Computed values

Task: estimate the r2SCAN+rVV10 result for the band of the O-H stretch of OH bonded to Ga (2 modes per cell) at the reacting site before the step Ga-O-H* + HfCl4 → Ga-O-HfCl3* + HCl (earlier: GaMe3 binds at O-H and loses Me as CH4, then H2O replaces the grafted group's Me with OH, releasing CH4 (twice)) on low-cristobalite SiO$_2$(101) (single-silanol coverage: 4.9 nm⁻²) (cell area 1.6 nm²) (remark: such values missed their lab check in r2SCAN+rVV10).
Answer: harmonic wavenumber of the lowest mode in the band 3814 cm⁻¹, ω$_{harm}$ (highest mode of the band) 3830 cm⁻¹, ω$_{harm}$ for an E-field along the surface normal 3824 cm⁻¹ and harmonic wavenumber ν̃ probed by an in-plane electric field 3819 cm⁻¹